Q: What does PET-OMat-S (machine-learned potential) give for Nb$_{3}$VCr$_{2}$Co$_{2}$ (Cmmm)?
A: The G$_{VRH}$ is 47.56 GPa, the isotropic Young's modulus in the Voigt–Reuss–Hill (VRH) scheme is 132.2 GPa, the frequency of the highest optical mode at Γ in the computed cell is 293.8 1/cm, the total energy with respect to the I4mm-ordered phase is -16.51 meV per atom, the Hill-averaged Poisson ratio is 0.390 and the longitudinal sound speed in the polycrystalline material is 5.673 km s⁻¹.

Q: What does mBEEF give for GeSe (Pmma)?
A: The reflectance R at λ = 589 nm is 21.10 %, the n at 589 nm is 2.686, the imaginary part of the refractive index at 589 nm is 0.176, the n at 193 nm is 1.868 and the imaginary part of the refractive index at 193 nm is 2.410.
In experiments on GeSe (Pnma), the refractive index is 4.25 (at 589 nm).

Q: What does PBEsol give for SnReSSe$_{3}$ (Pm)?
A: The total magnetic moment per atom is 0.14 μB/atom.

Task: estimate the vdW-DF-cx result for In$_{4}$Al$_{2}$NAs$_{5}$ (P3m1) ((0001)-plane biaxial strain: -1%).
Answer: calculated bandgap energy 0.00 eV

Task: estimate the r2SCAN+rVV10 result for Hf$_{2}$S$_{3}$Te (P3m1).
Answer: density of states N(E) averaged over approximately E$_{F}$ ± 0.2 eV 0.202 states/eV per atom

Task: estimate the PBEsol result for VSnS$_{3}$Se (Ima2) ((001)-plane biaxial strain: -1%).
Answer: length of lattice vector a 7.675 Å, lattice constant b 10.18 Å, lattice constant c 6.566 Å, mass per unit volume 4.463 g/cm3, mean nearest-neighbor separation 2.395 Å and min. Se–1NN distance 2.519 Å

Q: What does PBEsol give for Hf3SnC4 (Pm)?
A: The density of states N(E) averaged over approximately E$_{F}$ ± 0.2 eV is 0.375 states/eV per atom.

Q: What does r²SCAN give for Ba2HfNbO6 (No. 225)?
A: The density of states N(E) averaged over approximately E$_{F}$ ± 0.2 eV is 0.237 states/eV per atom.

Task: estimate the LDA result for Pt$_{2}$Re$_{2}$Se$_{5}$Te$_{3}$ (P3m1).
Answer: total magnetic moment per atom 0.00 μB/atom

Task: estimate the r2SCAN0 result for C$_{4}$Te$_{6}$ (P2$_{1}$/c).
Answer: calculated bandgap energy 1.60 eV

Q: What does PBEsol give for CsCu2P (I41/amd)?
A: The volume per atom is 29.4 Å3/atom.

Task: estimate the PBEsol result for Mg5HgSSe5 (R3).
Answer: volume per atom 25.9 Å3/atom

Task: estimate the HLE17 result for GaAl$_{4}$PAs$_{4}$ (R3m) (cell parameters taken from InAl$_{4}$PAs$_{4}$).
Answer: electron effective mass m* 0.11 m_e

Q: What does PBEsol give for body-centered cubic V?
A: The c$_{44}$ is 20.53 GPa, the Hill-averaged Poisson ratio is 0.416, the longitudinal sound speed in the polycrystalline material is 6.122 km s⁻¹, the polycrystalline shear wave velocity is 2.320 km s⁻¹ and the Debye temperature derived from elastic moduli is 333.6 K.
Experiment gives V (Im-3m) a C44 of 43.2 GPa (cubic, single crystal, 300 K), a Poisson's ratio of 0.361 (bcc, polycrystal), a longitudinal speed of sound of 6015 m/s (bcc, polycrystal), a transverse speed of sound of 2.78 km/s (polycrystal, 293 K) and a Debye temperature of 399 K.

Q: What does TPSS give for IrIn4 (Im-3m)?
A: The formation energy from the elements is 0.05 eV per atom.

Task: estimate the HSE06+BSE result for Al$_{3}$N$_{2}$As (Cmc2$_{1}$) ((001)-plane biaxial strain: +0.75%).
Answer: index of refraction n at a wavelength of 589 nm accounting for electron-hole attraction 2.926